Computed values

Formula & Space group & Case & Theory & Remark & Result \\
\hline
NiSi (nickel monosilicide) & No. 62 & random substitution of nickel by cobalt, 3.1 defects per 100 lattice sites, i.e. 6% of the Ni sublattice & PBEsol & - & root-mean-square displacement of atoms from their ideal lattice positions 0.02 Å; maximum principal strain relative to the perfect crystal at equal volume, in any cell, ±2 percentage points 0.7 % \\
Co (cobalt) & No. 194 & brittle cleavage along a (0001) sheet of Ta solutes occupying Co lattice sites, Γ_Ta = 4.78 nm⁻² (1 per 4 primitive 2D cells), cell charge q = 0, cleaved between atomic planes spaced by 1.98 Å & RPBE on rescaled PBEsol geometries & not checked against measurements & rigid ΔW$_{sep}$ per Ta atom (doped minus pure crystal) 0.16 eV; σ$_{max}$ of the rigid traction–separation curve (estimated at the PBEsol peak position) 29.0 GPa; relative change in maximum cleavage stress compared with the pristine crystal, estimated at the PBEsol peak-stress separation 0.4 % \\
WSi$_2$ (tungsten disilicide) & No. 139 & V_W–P complex, P coordinated by 7 Si and 1 W, vacancy formation energy included, P referenced to P2 gas and removed W to elemental W & RPBE on rescaled r²SCAN geometries & not checked against measurements; vacancy energies converge slowly with the cell's size in this crystal & heat of solution without zero-point correction 4.08 eV; ΔE$_{sol}$ (with r2SCAN ZPE correction) 4.11 eV \\
amorphous oxide of In and Ga in the atomic ratio 1:5 & - & O atom (bonded to 3 Ga at 1.82 to 1.97 Å), non-defective cell, melt-quench realization 4 & r2SCAN & such values missed their lab check; a learned potential made the glass & NQCC C_Q for ¹⁷O 4.67 MHz; electric-field-gradient (EFG) asymmetry η 0.22 \\
Ta,N-codoped polar orthorhombic Hf$_{0.5}$Zr$_{0.5}$O$_2$ (Pca2₁) with Ta on 12.5% of cation sites and N on 6.25% of anion sites & - & unstressed, one Hf$_{14}$Zr$_{14}$Ta$_4$O$_{60}$N$_4$ SQS, uniform polarization inversion, polar → tetragonal → reversed polar & LDA & not checked against measurements; the tetragonal structure is distorted & switching barrier E$_b$ 72.1 meV per formula unit; total energy change on polarization reversal with the dopant configuration frozen -0.3 meV per formula unit; c-axis spontaneous polarization, half the polarization change on switching 57.3 μC/cm2 \\
GaN (gallium nitride) & - & interstitial lithium atom neighboring a zinc atom occupying a gallium lattice site, charge 0, atom: Li with 5 N at 1.93 to 2.50 Å, 1 Zn at 2.24 Å and 5 Ga at 2.32 to 2.50 Å, part of the defect & r2SCAN & - & ground-state q$_{Bader}$(Li) 0.81 e \\
α-cristobalite SiO2(101) with 4.9 single silanols per nm² & - & etch step (*O)3SiF + H2O(g) → (*O)2SiF(OH) + *OH (H2O breaking the Si-O back bond; biaxially strained by +4%), 1.76 nm² cell & HSE06-D3(BJ)//r²SCAN+rVV10 & not checked against measurements; the reference surface relaxed to a lower form & E$_{ads}$ = E(surface + reactant) − E(surface) − E(reactant) -0.69 eV; product energy relative to the separated reactants 0.14 eV; product energy relative to the separated reactants at the best site found -0.12 eV \\
gaseous Ge(OH)(iPr-amd) & - & name: (N,N'-diisopropylacetamidinato)(hydroxo)germanium & binary-encounter-Bethe (BEB) theory on Hartree-Fock orbitals with an ωB97M-V threshold & not checked against measurements & σ$_{ion}$ (total, electron impact, 8 eV) 0.0262 Å²; σ$_{ion}$ (total, electron impact, 10 eV) 0.727 Å²; σ$_{ion}$ (total, electron impact, 12 eV) 1.55 Å²; σ$_{ion}$ (total, electron impact, 15 eV) 3.63 Å²; σ$_{ion}$ (total, electron impact, 20 eV) 9.48 Å²; σ$_{ion}$ (total, electron impact, 30 eV) 18.7 Å² \\
bare tetragonal SrTiO3(001), TiO2-ended & - & ordered monolayer of the carboxylic acid C11H5F17O2 (R-COOH → RCOO* + H*, R = 1H,1H,2H,2H-perfluorodecyl, H* on a surface anion), 3.3 × 10¹⁴ molecules/cm², 1 per cell & optB88-vdW on rev-vdW-DF2 geometries & not checked against measurements & ΔE$_{rxn}$ per molecule (vs uncoated surface + gas, negative if favourable) -3.33 eV \\
reaction ZrCl4(g) + 3 Al(CH3)3(g) → ZrAl3(s) + 5/2 C2H6(g) + 4 CH3Cl(g) & - & - & r²SCAN+rVV10//rev-vdW-DF2 & this method missed its lab check, putting depositions too far uphill & reaction energy (electronic) 2.92 eV; Gibbs free energy change at 200 °C for gaseous reactants and products each at 1 bar 2.72 eV; Gibbs free energy change at 300 °C for gaseous reactants and products each at 1 bar 2.62 eV; Gibbs free energy change at 400 °C for gaseous reactants and products each at 1 bar 2.55 eV \\
the reaction Al(CH3CH(CH2)CH3)2* → Al(CH3CH(CH2)CH3)* + CH3CH(CH2)CH3* on Al/Cu-terminated θ-CuAl2(101) & - & - & RPBE//rev-vdW-DF2 & - & activation energy from the adsorbed reactant 0.58 eV \\
TiC (titanium carbide) & No. 225 & Pd in solid solution, element-rich limits at μ$_i$ = μ$_i$(pure element) or where a vacancy formation energy reaches zero, other compounds neglected & optB86b-vdW on r²SCAN geometries & not checked against measurements & Ti-rich equilibrium activation enthalpy of interstitial diffusion, with its most stable site as the zero of energy 5.86 eV; C-rich equilibrium activation enthalpy of interstitial diffusion, with its most stable site as the zero of energy 6.40 eV \\
Ag substituting for Ir at the Σ5 (310)[001] symmetric tilt grain boundary in CsCl-type IrAl & - & one solute atom per 0.85 nm² & r2SCAN & not checked against measurements & energy change on moving the solute from a substitutional site in bulk IrAl to the most stable segregation site -0.88 eV \\
Si$_2$N$_2$O (disilicon dinitride oxide) & No. 36 & germanium atom occupying a silicon lattice site, M$_{tot}$ = 0 μ_B at q = 0, M$_{tot}$ = 1 μ_B at q = -1 & DD-r²SCAN & one charge is never the lowest (negative U); such values missed their lab check & E$_{opt}$ (vertical), electron photoionization to the conduction band from charge -1 3.51 eV; vertical PL energy, valence band hole captured by the defect at q = -1 4.54 eV \\
β-gallium(III) oxide & - & zinc atom occupying a gallium lattice site neighboring an indium atom occupying a gallium lattice site, charge 0, spin 1/2, on the Ga site with 4 O at a mean 1.84 Å and the Ga site with 6 O at a mean 2.00 Å, about Cs symmetry, nucleus: In with 6 O at 2.07 to 2.20 Å, part of the defect, 3.7 Å from the atom with the most spin & HSE06 & the isotropic part lacks core polarization & A$_{iso}$(¹¹⁵In) -6.11 MHz; axial component of the ¹¹⁵In hyperfine tensor, (A∥ − a$_{iso}$)/2 -0.24 MHz \\
O vacancy close to the Si(001)/SiO$_2$ interface & - & 5.9 Å into the amorphous SiO2 from interface 1, total charge 0, reaction: Si-Si + a free H atom → Si• + H-Si, or a bridge of H & r²SCAN+rVV10 & one path at one site in one model; not checked against measurements & initial-state energy relative to the neutral site and a free H atom -0.14 eV; ΔE$_{FS}$ vs. the neutral site and an isolated H atom -0.98 eV \\
ZrSSe (S/Zr/Se, bottom to top) atop monolayer PtSe$_2$, AbC BaC stacking & - & stacking listed bottom to top, anions in uppercase, layers strained to a common in-plane lattice constant & optB86b-vdW & not checked against measurements & potential step ΔV (upper minus lower vacuum) -23.3 mV; interlayer shear mode (SM) frequency for rigid layers 14.8 cm-1; out-of-plane rigid-layer mode frequency 31.5 cm-1 \\
amorphous oxide of In and Zn in the atomic ratio 2:1 & - & O atom (bonded to 3 In; 1.58 Å from the defect) at interstitial H (charge -1; as a hydroxyl; nearest metals In at 2.5 Å, Zn at 2.5 Å, In at 2.6 Å, In at 2.7 Å and In at 3.0 Å) & HSE06 on r²SCAN geometries & such values missed their lab check; a learned potential made the glass; it may ionize in a larger cell; metals trap two of the electrons, and in HSE06 such forms are almost never as stable as charge +1 & NQCC C_Q for ¹⁷O 4.81 MHz \\
O vacancy with Mg in place of Hf beside it near the interface of monoclinic HfO2(001) on amorphous SiO2 & - & 0.2 Å from interface 1 in m-HfO$_2$ & r2SCAN & one site in one model; shallow levels aren't counted; the defect moves or rebonds away from this site; a nearby site is lower; a lower state of another sort isn't counted & most stable charge state for E$_F$ at the valence band maximum of monoclinic HfO$_2$ 2 e; lowest-formation-energy charge state for E$_F$ at the conduction band edge of m-HfO$_2$ -2 e \\
Mo$_3$Si (trimolybdenum silicide) & No. 223 & palladium atom occupying a silicon lattice site, element-rich limits at μ$_i$ = μ$_i$(pure element) or where a vacancy formation energy reaches zero, other compounds neglected & RPBE on r²SCAN geometries & not checked against measurements & heat of solution of bulk palladium at the Mo-rich limit 0.19 eV; heat of solution of bulk palladium at the Si-rich limit 1.42 eV \\
Si0.5Ge0.5(100)-(2×1), with one H on each dimer atom & - & surface Si atom (bonded to H, Si and Ge, and to N of the adsorbate; level with the adsorbate-free surface's top heavy atom) beside reacted Al(NMe2)3 (inserted into a surface Ge-Si bond), coverage 0.82 per nm² & HSE06 ΔSCF on r²SCAN+rVV10 geometries & its lab check passed, but had no case like this; one random arrangement of the alloy; other products may be lower & BE(Si 2p3/2) relative to E$_{vac}$ of the surface prior to adsorption (single-line experimental calibration) 105.10 eV; Si 2p3/2 binding energy shift relative to the substrate peak 1.10 eV \\
the gas-phase oxidative addition RhCl(CO) + Cl2 → RhCl3(CO) & - & - & ωB97M-V on a saddle from the learned potential OrbMol-v2 & not checked against measurements; DFT didn't confirm this saddle & electronic energy of the transition state with respect to the separated reactants, triplet pathway 15.8 kJ/mol \\
amorphous oxide of Ga and Zn in the atomic ratio 1:2 & - & O atom (bonded to 1 Ga and 3 Zn; 2.95 Å from the defect) at an O vacancy (charge +2; the missing O was bonded to 1 Ga and 2 Zn; nearest metals Zn at 2.4 Å, Ga at 2.4 Å, Zn at 3.0 Å, Zn at 3.2 Å and Zn at 3.5 Å) & r2SCAN & such values missed their lab check; a learned potential made the glass & NQCC C_Q for ¹⁷O -2.97 MHz; electric-field-gradient (EFG) asymmetry η 0.80 \\
non-crystalline In–Ga–Zn oxide with [In]:[Ga]:[Zn] = 1:2:1 & - & O atom (bonded to 2 Ga and 1 Zn at 1.83 to 2.04 Å), non-defective cell, melt-quench realization 5 & r2SCAN & such values missed their lab check; a learned potential made the glass & NQCC C_Q for ¹⁷O 4.95 MHz; electric-field-gradient (EFG) asymmetry η 0.39 \\